DFT results

CHCHCH* → C₂H₂* + CH* step on Si-terminated RhSi(011), MnP prototype, with b < a < c
functional: RPBE//rev-vdW-DF2
remark: not checked against measurements
ΔE of reaction with adsorbates at infinite separation: 1.23 eV

clean Mo(110) surface, reaction MoO2Cl2 → MoO2Cl2* (between the inhibitors) at a full inhibitor layer of butanal (bound by butanal → C4H7O* + ½ H2; 5.9 per nm²), lateral cell area: 1.54 nm²
functional: r2SCAN+rVV10
remark: not checked against measurements; other bonds change too
reaction energy before product desorption, relative to the separated reactants: -2.12 eV

elementary step *Hf(NH)Br₂ → *Hf(HBr)NBr on the Hf/N-terminated (100) surface of HfN
functional: RPBE//rev-vdW-DF2
remark: this method puts whole depositions too far uphill; the program warned about an electronic state
ΔE of reaction with adsorbates at infinite separation: 2.71 eV

SiI₃(ads) → SiI₂(ads) + I(ads) on Si-terminated Mo₃Si(110)
functional: r2SCAN+rVV10//rev-vdW-DF2
remark: not checked against measurements
ΔE of reaction with adsorbates at infinite separation: -0.03 eV

reaction Ru(C2H5)Cp(CO)* → Ru(C2H5)(CO)* + (Cp)* on Ru(10-11)
functional: optB88-vdW//rev-vdW-DF2
remark: this method puts whole depositions too far uphill; a bond is so stretched that an adsorbate may be little more than its pieces
ΔE of reaction with adsorbates at infinite separation: -0.30 eV

clean Si(001)-2×1 whose outermost atomic layer is Sb, reaction Sn (adatom) + Sb (top layer) → Sn (top layer) + Sb (adatom) (an adatom's exchange into the top layer), 2.36 nm² slab cell
functional: r2SCAN+rVV10
remark: not checked against measurements; the path was followed in a higher electronic state
reaction energy (ΔE_rxn): 0.59 eV

elementary step TaCl₂* → TaCl* + Cl* on the N-terminated (10-11) surface of ε-phase TaN
functional: r2SCAN+rVV10//rev-vdW-DF2
remark: this method puts whole depositions too far uphill
ΔE of reaction with adsorbates at infinite separation: -0.28 eV

*CH₃C(N)CHO + *O → *CH₃C(N)CO + *OH on Cu(111)
functional: rev-vdW-DF2
remark: not checked against measurements
ΔE of reaction with adsorbates at infinite separation: 0.10 eV

the reaction CH3CHCH2* → CH2CHCH2* + H* on Co/Si-terminated CoSi2(110)
functional: RPBE//rev-vdW-DF2
remark: not checked against measurements
ΔE of reaction with adsorbates at infinite separation: 0.62 eV

clean InN(10-10), reaction Ga (adatom) + In (top layer) → Ga (top layer) + In (adatom) (an adatom's exchange into the top layer), 1.61 nm² cell
functional: RPBE//r2SCAN+rVV10
remark: not checked against measurements
reaction energy (ΔE_rxn): -1.04 eV
E_rxn to the product, at the best site located: -1.27 eV

CH₃OH* dissociation to CH₃O* + H* on Cl/Rh(111) with 6.0 Cl atoms/nm², simulation cell of 1.01 nm² in the surface plane
functional: rev-vdW-DF2
remark: not checked against measurements
ΔE of reaction with adsorbates at infinite separation: 0.50 eV

non-crystalline HfO₂ with 6.7 surface OH groups per square nanometer, reaction O-[C5H13O2Si]* + Hf(NEtMe)4 → O-Hf(NEtMe)3* + [C5H13O2Si]NEtMe* (Hf(NEtMe)4 = tetrakis(ethylmethylamido)hafnium) at a full inhibitor layer of trimethoxy(propyl)silane (bound by Si(nPr)(OMe)3 + H* → SiC5H13O2* + CH4O; 2.5 per nm²), less one molecule per cell,, lateral cell area: 1.19 nm²
functional: optB88-vdW//r2SCAN+rVV10
remark: not checked against measurements; one patch of a glass that a learned potential made; other bonds change too
reaction energy before product desorption, relative to the separated reactants: -0.63 eV

detachment of CO from surface-bound Co(CO), with both CO and Co staying adsorbed, on Co/Si-terminated CoSi(100)
functional: rev-vdW-DF2
remark: this method puts whole depositions too far uphill
ΔE of reaction with adsorbates at infinite separation: 0.09 eV

SiCl₃N(C(CH₃)(NCH₃))(CH₃)* → Me-amd* + SiCl₃* on the Si-terminated NiSi₂(111) surface, Me-amd: N,N'-dimethylacetamidinate
functional: r2SCAN+rVV10//rev-vdW-DF2
remark: not checked against measurements; a lower, chelated state may have been missed
ΔE of reaction with adsorbates at infinite separation: -1.23 eV

otherwise H-covered Si(001)-2×1, reaction Cl* + H* → HCl(g) (recombinative desorption) with one atom from each of two neighbouring top atoms that aren't dimerised (GeH-Cl and GeH-H), 2.36 nm² cell
functional: r2SCAN+rVV10
remark: not checked against measurements; the surface rearranged as it relaxed
reaction energy with products at infinite separation: 0.45 eV
reaction energy with products still adsorbed: 0.32 eV
desorption energy of the volatile product: 0.13 eV

reaction MoH(Cp)* → MoH* + (Cp)* on Si-terminated hexagonal MoSi2(10-11)
functional: r2SCAN+rVV10//rev-vdW-DF2
remark: this method puts whole depositions too far uphill
ΔE of reaction with adsorbates at infinite separation: 2.45 eV

the reaction WO(OH)* → WO* + OH* on W(110)
functional: r2SCAN+rVV10//rev-vdW-DF2
remark: this method puts whole depositions too far uphill
ΔE of reaction with adsorbates at infinite separation: 0.76 eV

non-crystalline SiO₂ with 4.1 surface OH groups per square nanometer, reaction O-H* + MoO2Cl2 → O-MoO2Cl* + HCl at a full inhibitor layer of butylphosphonic acid (bound by BuPO3H2 + OH* → PC4H10O3* + H2O; 3.4 per nm²), lateral cell area: 1.45 nm²
functional: rev-vdW-DF2//r2SCAN+rVV10
remark: not checked against measurements; one patch of a glass that a learned potential made; the separated products may be too high; the slab has a lower form
E(separated products) − E(separated reactants): 1.05 eV

the reaction Al(CH3)3* + RuF5* → Al(CH3)3F* + RuF4* on Al-terminated RuAl(100)
functional: optB88-vdW//rev-vdW-DF2
remark: this method puts whole depositions too far uphill
ΔE of reaction with adsorbates at infinite separation: -2.04 eV

TiSi₂(131) surface step SiH₂I(ad) → SiHI(ad) + H(ad) (Strukturbericht C54, Si/Ti-terminated, cell edges a < b < c)
functional: optB88-vdW//rev-vdW-DF2
remark: not checked against measurements
ΔE of reaction with adsorbates at infinite separation: -0.14 eV

amorphous Si₂₈B₆P₄O₇₅ (BPSG, 3 B : 2 P : 14 Si), reaction B-O + HCl → B-Cl + H-O of one molecule with one B-O bond, at one 1.37 Å bond chosen for a low-energy saddle point, where the B under attack has 3 O neighbours and the leaving O has 1 B and 1 Si, its other bond lying at 118° to this one
functional: r2SCAN+rVV10
remark: this method missed its lab check on reaction energies; the glass is a bond-switching model; the attacked bond doesn't fully break
energy of reaction from the separated gas molecule and glass, negative when energetically favored: 0.38 eV

otherwise H-passivated Si(001)-2×1 surface, reaction I* + H* → HI(g) (recombinative desorption) at the two atoms of one dimer (Ge-I and Ge-H), 2.36 nm² slab cell
functional: rev-vdW-DF2//r2SCAN+rVV10
remark: not checked against measurements; a structure isn't fully relaxed
reaction energy with products still adsorbed: 2.23 eV
desorption energy of the volatile product: -0.04 eV

the reaction CH3CH2C* → CH3CHC* + H* on Al-terminated θ-CuAl2(001)
functional: rev-vdW-DF2
remark: not checked against measurements
ΔE of reaction with adsorbates at infinite separation: 0.63 eV

non-crystalline Ta₂O₅ with 4.7 surface OH groups per square nanometer, reaction O-[C5H13O2Si]* + MoO2Cl2 → O-MoO2Cl* + [C5H13O2Si]Cl at a full inhibitor layer of trimethoxy(propyl)silane (bound by Si(nPr)(OMe)3 + H* → SiC5H13O2* + CH4O; 1.6 per nm²), less one molecule per cell,, lateral cell area: 1.27 nm²
functional: r2SCAN+rVV10
remark: not checked against measurements; one patch of a glass that a learned potential made; the separated products may be too high; the slab has a lower form
E(separated products) − E(separated reactants): 0.62 eV

Langmuir–Hinshelwood step IrCl₃* + AlH₂* → AlH₂Cl* + IrCl₂* on Ir(111)
functional: r2SCAN+rVV10//rev-vdW-DF2
remark: this method puts whole depositions too far uphill; a bond is so stretched that an adsorbate may be little more than its pieces
ΔE of reaction with adsorbates at infinite separation: -1.48 eV

reaction SiH3N(CH3)2* → SiH2N(CH3)2* + H* on Si-terminated ZrSi2(021) (axes c < a < b)
functional: optB88-vdW//rev-vdW-DF2
remark: not checked against measurements
ΔE of reaction with adsorbates at infinite separation: -0.87 eV

the reaction Al(N(CH3)2)(Cp)* → Al(Cp)* + N(CH3)2* on Al/Ni-terminated NiAl(110)
functional: optB88-vdW//rev-vdW-DF2
remark: this method puts whole depositions too far uphill
ΔE of reaction with adsorbates at infinite separation: 0.44 eV

the reaction Al(dmap)(CH3)* → Al(CH3)* + dmap* on Ni(111), dmap: 1-dimethylamino-2-propoxide
functional: optB88-vdW//rev-vdW-DF2
remark: this method puts whole depositions too far uphill
ΔE of reaction with adsorbates at infinite separation: 0.40 eV

amorphous TiO2 with 4.1 OH per nm², reaction O-H* + HfCpCl3 → O-Hf(C5H5)Cl2* + HCl (HfCpCl3 = trichloro(cyclopentadienyl)hafnium), 1.46 nm² cell
functional: r2SCAN+rVV10
remark: not checked against measurements; one patch of a glass that a learned potential made
reaction energy before product desorption, relative to the separated reactants: -1.31 eV
E(separated products) − E(separated reactants): -0.77 eV
ΔE_des (gaseous product): 0.54 eV

scission of surface-bound CH₃C into surface-bound CH₃ and a carbon adatom on the Al/Rh termination of RhAl(110)
functional: optB88-vdW//rev-vdW-DF2
remark: not checked against measurements
ΔE of reaction with adsorbates at infinite separation: 1.15 eV

clean TiN (100) facet, reaction aniline → C6H6N* + H* (by C-H scission, with the H going to the surface's N), lateral cell area: 1.16 nm²
functional: optB88-vdW//r2SCAN+rVV10
remark: not checked against measurements
reaction energy before product desorption, relative to the separated reactants: 0.09 eV

amorphous WO₃, OH coverage 4.1 nm⁻² (native WOx model), reaction Hf(NEtMe)4 → Hf(NEtMe)3* + NEtMe* (Hf(NEtMe)4 = tetrakis(ethylmethylamido)hafnium), lateral cell area: 1.46 nm²
functional: r2SCAN+rVV10
remark: not checked against measurements; one patch of a glass that a learned potential made
annealed-surface reaction energy, separated reactants to adsorbed products: -2.31 eV